{"formula": "ScCoPdZn", "sg": "F-43m", "case": "neutral scandium-on-zinc antisite (Sc_Zn), 32-atom supercell, elemental reference states", "xc": "HSE06", "remark": "doubtful: it includes the strain energy of another functional's geometry", "defect formation enthalpy ΔHf [eV]": 0.23}
{"formula": "BaPd4SnP2", "sg": "P4/mmm", "case": "neutral palladium-on-tin antisite (Pd_Sn), 32-atom supercell, elemental reference states", "xc": "HSE06", "remark": "doubtful: it includes the strain energy of another functional's geometry", "defect formation enthalpy ΔHf [eV]": 1.66}
{"formula": "TaPdNiTe3", "case": "neutral tellurium vacancy (V_Te) (next to 3 Pd and 1 Ta) in a sheet, 36-atom supercell, elemental reference states", "xc": "HSE06", "remark": "doubtful: it includes the strain energy of another functional's geometry", "defect formation enthalpy ΔHf [eV]": 1.85}
{"formula": "TaPdZn2", "sg": "P4/mmm", "case": "neutral Pd vacancy, 32-atom cell, from the pure elements", "xc": "PBEsol", "defect formation enthalpy ΔHf [eV]": 1.48}
{"formula": "YScAl2N4", "sg": "C2/m", "case": "neutral yttrium-on-scandium antisite (Y_Sc), 32-atom supercell, elemental reference states", "xc": "SOGGA", "remark": "doubtful: it includes the strain energy of another functional's geometry", "defect formation enthalpy ΔHf [eV]": 0.92}
{"formula": "Ga2AlN2As", "sg": "Pm", "case": "neutral N vacancy (site 1 of 4), 24-atom cell, from the pure elements", "xc": "PBEsol", "defect formation enthalpy ΔHf [eV]": 1.95}
{"formula": "Sc6Te2Se", "sg": "C2/m", "case": "neutral interstitial selenium (Se_i), 27-atom supercell, elemental reference states", "xc": "WC", "remark": "doubtful: it includes the strain energy of another functional's geometry", "defect formation enthalpy ΔHf [eV]": -1.54}
{"formula": "FePtNi", "sg": "P4mm", "case": "neutral iron-on-platinum antisite (Fe_Pt) (next to 5 Ni and 8 Pt), 24-atom supercell, elemental reference states", "xc": "r²SCAN", "defect formation enthalpy ΔHf [eV]": -0.31}